Computed values

hybrid DFT (HSE06) predicts that ordered PbSn3Se3.5S0.5 (Cm, monoclinic) has a computed band gap of 0.9 eV.